Calculated properties

We ran HSE06 on r²SCAN geometries on an In atom (bonded to 5 O; 3.79 Å from the defect) at an O vacancy holding two H (charge +2; as one H on metal and a hydroxyl; the missing O was bonded to 1 In, 1 Ga and 1 Zn; nearest metals Ga at 1.8 Å, Zn at 2.1 Å, In at 2.1 Å, Ga at 3.0 Å and Zn at 3.6 Å) in amorphous In-Ga-Zn oxide (In:Ga:Zn = 2:1:1) (remark: such values missed their lab check, which had only other elements; a learned potential made the glass; includes a lasting rearrangement of the glass) and found that its quadrupole coupling C_Q of ¹¹⁵In is 179 MHz.
We ran HSE06 on r²SCAN geometries on an In atom (bonded to 6 O at 2.05 to 2.47 Å) in amorphous In-Ga-Zn oxide (In:Ga:Zn = 1:2:1) (defect-free, quenched sample 4) (remark: such values missed their lab check, which had only other elements; a learned potential made the glass; the sign means little, as η is near 1) and found that its quadrupole coupling C_Q of ¹¹⁵In is -172 MHz.
When an In atom (bonded to 6 O; to 5 O without the defect; 2.90 Å from the defect) at interstitial H (charge +1; as a hydroxyl; nearest metals Zn at 2.4 Å, In at 2.8 Å, Zn at 2.8 Å, Zn at 2.8 Å and In at 2.9 Å) in amorphous In-Zn-O with In:Zn = 1:5 is calculated with r2SCAN (remark: such values missed their lab check, which had only other elements; a learned potential made the glass; includes a lasting rearrangement of the glass), the quadrupole coupling C_Q of ¹¹⁵In is -267 MHz and the field-gradient asymmetry η is 0.55.
We ran HSE06 on r²SCAN geometries on an In atom (bonded to 4 O; 2.98 Å from the defect) at an O vacancy (charge +2; the missing O was bonded to 1 In and 2 Ga; nearest metals Ga at 1.9 Å, Ga at 2.0 Å, In at 2.6 Å, In at 3.0 Å and Zn at 3.5 Å) in reduced-density amorphous InGaZnO4 (ρ = 5.24 g cm⁻³) (remark: such values missed their lab check, which had only other elements; a learned potential made the glass) and found that its quadrupole coupling C_Q of ¹¹⁵In is -172 MHz.
We ran r2SCAN on an In atom (bonded to 6 O; 3.35 Å from the defect) at an O vacancy holding one H (charge -1; as H on metal; the missing O was bonded to 2 Ga and 1 Zn; nearest metals Zn at 1.9 Å, Ga at 2.0 Å, Ga at 2.7 Å, Ga at 3.2 Å and In at 3.4 Å) in a-InGaZnO (In:Ga:Zn = 1:3:2) (remark: such values missed their lab check, which had only other elements; a learned potential made the glass; metals trap two of the electrons, and in HSE06 such forms are almost never as stable as charge +1) and found that its quadrupole coupling C_Q of ¹¹⁵In is 355 MHz and its field-gradient asymmetry η is 0.40.
We ran r2SCAN on an In atom (bonded to 6 O at 2.06 to 2.38 Å) in am-In2O3 (defect-free, quenched sample 3) (remark: such values missed their lab check, which had only other elements; a learned potential made the glass) and found that its quadrupole coupling C_Q of ¹¹⁵In is 274 MHz and its field-gradient asymmetry η is 0.67.
When an In atom (bonded to 6 O at 2.09 to 2.46 Å) in amorphous In-Ga-O with In:Ga = 2:1 (defect-free, quenched sample 1) is calculated with r2SCAN (remark: such values missed their lab check, which had only other elements; a learned potential made the glass), the quadrupole coupling C_Q of ¹¹⁵In is 278 MHz and the field-gradient asymmetry η is 0.27.
When an In atom (bonded to 5 O at 2.03 to 2.27 Å) in amorphous In-Ga oxide (In:Ga = 1:1) (defect-free, quenched sample 2) is calculated with LAK on r²SCAN geometries (remark: such values missed their lab check, which had only other elements; a learned potential made the glass; the sign means little, as η is near 1), the quadrupole coupling C_Q of ¹¹⁵In is 205 MHz.
When an In atom (bonded to 5 O at 2.12 to 2.17 Å) in a-InGaZnO (In:Ga:Zn = 2:1:2) (defect-free, quenched sample 1) is calculated with LAK on r²SCAN geometries (remark: such values missed their lab check, which had only other elements; a learned potential made the glass), the quadrupole coupling C_Q of ¹¹⁵In is 177 MHz.
We ran r2SCAN on an In atom (bonded to 5 O; to 6 O without the defect; 3.88 Å from the defect) at an O vacancy holding two H (charge 0; as two H on metals; the missing O was bonded to 1 In and 2 Ga; nearest metals Ga at 1.8 Å, In at 2.2 Å, Ga at 2.5 Å, Ga at 2.9 Å and Ga at 3.5 Å) in amorphous In-Ga-O with In:Ga = 3:1 (remark: such values missed their lab check, which had only other elements; a learned potential made the glass) and found that its quadrupole coupling C_Q of ¹¹⁵In is 200 MHz and its field-gradient asymmetry η is 0.56.
We ran r2SCAN on an In atom (bonded to 5 O; 3.83 Å from the defect) at interstitial H (charge -1; as H on metal; nearest metals In at 1.8 Å, In at 2.2 Å, Ga at 2.6 Å, In at 2.8 Å and In at 3.4 Å) in a-InGaZnO (In:Ga:Zn = 3:1:1) (remark: such values missed their lab check, which had only other elements; a learned potential made the glass; usually not the lowest form at this charge; includes a lasting rearrangement of the glass) and found that its quadrupole coupling C_Q of ¹¹⁵In is 193 MHz and its field-gradient asymmetry η is 0.21.
When an In atom (neighbours O at 2.06, 2.12, 2.15, 2.17 and 2.23 Å; nearest metal In at 3.16 Å; 3.5 Å from the defect) at interstitial H (charge +1; as a hydroxyl; nearest metals In at 2.6 Å, In at 2.6 Å, In at 2.7 Å, In at 3.2 Å and In at 3.5 Å) in a-InGaZnO (In:Ga:Zn = 4:1:1) is calculated with LAK on r²SCAN geometries (remark: such values missed their lab check, which had only other elements; a learned potential made the glass; the structure isn't a minimum in HSE06), the quadrupole coupling C_Q of ¹¹⁵In is 310 MHz and the field-gradient asymmetry η is 0.39.
We ran r²SCAN with semicore states on an In atom (bonded to 6 O at 2.12 to 2.33 Å) in amorphous In-Zn-O with In:Zn = 1:1 (defect-free, quenched sample 1) (remark: such values missed their lab check, which had only other elements; a learned potential made the glass) and found that its quadrupole coupling C_Q of ¹¹⁵In is 216 MHz.
When an In atom (bonded to 6 O; 3.26 Å from the defect) at interstitial H (charge -1; as H on metal; nearest metals Ga at 1.8 Å, In at 1.8 Å, Zn at 2.9 Å, In at 3.0 Å and In at 3.3 Å) in a-InGaZnO (In:Ga:Zn = 3:1:2) is calculated with r2SCAN (remark: such values missed their lab check, which had only other elements; a learned potential made the glass; usually not the lowest form at this charge; the sign means little, as η is near 1), the quadrupole coupling C_Q of ¹¹⁵In is 336 MHz and the field-gradient asymmetry η is 0.94.
We ran LAK on r²SCAN geometries on an In atom (bonded to 5 O; 3.77 Å from the defect) at an O vacancy holding two H (charge +2; as one H on metal and a hydroxyl; the missing O was bonded to 3 In; nearest metals In at 2.1 Å, In at 2.5 Å, Zn at 2.8 Å, In at 2.9 Å and Zn at 3.4 Å) in amorphous In-Ga-Zn oxide (In:Ga:Zn = 4:2:3) (remark: such values missed their lab check, which had only other elements; a learned potential made the glass) and found that its quadrupole coupling C_Q of ¹¹⁵In is -233 MHz.
We ran LAK on r²SCAN geometries on an In atom (bonded to 5 O at 2.05 to 2.37 Å) in a-InGaZnO (In:Ga:Zn = 10:1:1) (defect-free, quenched sample 3) (remark: such values missed their lab check, which had only other elements; a learned potential made the glass) and found that its quadrupole coupling C_Q of ¹¹⁵In is -132 MHz.
We ran r2SCAN on an In atom (with a share of the trapped electrons; neighbours O at 2.12, 2.23, 2.29 and 2.51 Å; H at 2.33 Å; nearest metal In at 2.98 Å; 2.1 Å from the defect) at an O vacancy holding one H (charge -1; as H on metal; the missing O was bonded to 2 In and 1 Zn; nearest metals Zn at 1.8 Å, In at 2.1 Å, In at 2.3 Å, In at 3.3 Å and In at 3.4 Å) in a-InGaZnO (In:Ga:Zn = 2:1:3) (remark: such values missed their lab check, which had only other elements; a learned potential made the glass; metals trap two of the electrons, and in HSE06 such forms are almost never as stable as charge +1; includes a lasting rearrangement of the glass; the sign means little, as η is near 1) and found that its quadrupole coupling C_Q of ¹¹⁵In is 230 MHz and its field-gradient asymmetry η is 0.96.
We ran HSE06 on r²SCAN geometries on an In atom (bonded to 6 O at 2.13 to 2.24 Å) in amorphous In-Zn-O with In:Zn = 5:1 (defect-free, quenched sample 1) (remark: such values missed their lab check, which had only other elements; a learned potential made the glass) and found that its quadrupole coupling C_Q of ¹¹⁵In is -172 MHz.
We ran LAK on r²SCAN geometries on an In atom (bonded to 5 O at 2.05 to 2.20 Å) in amorphous In-Ga oxide (In:Ga = 1:2) (defect-free, quenched sample 2) (remark: such values missed their lab check, which had only other elements; a learned potential made the glass) and found that its quadrupole coupling C_Q of ¹¹⁵In is -249 MHz.
We ran LAK on r²SCAN geometries on an In atom (neighbours O at 2.02, 2.08, 2.16 and 2.18 Å; H at 1.85 Å; nearest metal In at 3.17 Å; 1.85 Å from the defect) at an O vacancy holding one H (charge -1; as H on metal; the missing O was bonded to 3 In; nearest metals In at 1.5 Å, In at 2.1 Å, In at 2.4 Å, Zn at 2.4 Å and In at 3.6 Å) in amorphous In-Zn oxide (In:Zn = 2:1) (remark: such values missed their lab check, which had only other elements; a learned potential made the glass; it may ionize in a larger cell; metals trap two of the electrons, and in HSE06 such forms are almost never as stable as charge +1; includes a lasting rearrangement of the glass) and found that its quadrupole coupling C_Q of ¹¹⁵In is 216 MHz and its field-gradient asymmetry η is 0.71.
We ran r²SCAN with semicore states on an In atom (bonded to 6 O at 2.07 to 2.54 Å) in a-InGaZnO (In:Ga:Zn = 5:1:3) (defect-free, quenched sample 4) (remark: such values missed their lab check, which had only other elements; a learned potential made the glass; the sign means little, as η is near 1) and found that its quadrupole coupling C_Q of ¹¹⁵In is -224 MHz.
When an In atom (neighbours O at 2.04, 2.09, 2.09 and 2.12 Å; nearest metal Zn at 3.02 Å; 2.4 Å from the defect) at an O vacancy (charge +2; the missing O was bonded to 2 In and 2 Zn; nearest metals Zn at 2.0 Å, Zn at 2.4 Å, In at 2.4 Å, In at 2.7 Å and Zn at 3.0 Å) in a-InGaZnO (In:Ga:Zn = 5:1:6) is calculated with LAK on r²SCAN geometries (remark: such values missed their lab check, which had only other elements; a learned potential made the glass), the quadrupole coupling C_Q of ¹¹⁵In is -305 MHz and the field-gradient asymmetry η is 0.75.
We ran LAK on r²SCAN geometries on an In atom (with a share of the trapped electrons; neighbours O at 2.11, 2.17, 2.28, 2.28 and 2.46 Å; nearest metal Ga at 2.81 Å; 2.15 Å from the defect) at an O vacancy (charge 0; the missing O was bonded to 1 In and 3 Ga; nearest metals Ga at 1.3 Å, In at 2.2 Å, Ga at 2.4 Å, Ga at 3.0 Å and In at 3.5 Å) in amorphous In-Ga-O with In:Ga = 1:5 (remark: such values missed their lab check, which had only other elements; a learned potential made the glass) and found that its quadrupole coupling C_Q of ¹¹⁵In is 256 MHz and its field-gradient asymmetry η is 0.55.
When an In atom (bonded to 5 O; to 4 O without the defect; 3.76 Å from the defect) at interstitial H (charge -1; as H on metal; nearest metals Zn at 1.6 Å, In at 2.1 Å, Ga at 2.7 Å, In at 2.8 Å and In at 3.3 Å) in a-InGaZnO (In:Ga:Zn = 2:2:1) is calculated with HSE06 on r²SCAN geometries (remark: such values missed their lab check, which had only other elements; a learned potential made the glass; usually not the lowest form at this charge; includes a lasting rearrangement of the glass), the quadrupole coupling C_Q of ¹¹⁵In is 198 MHz.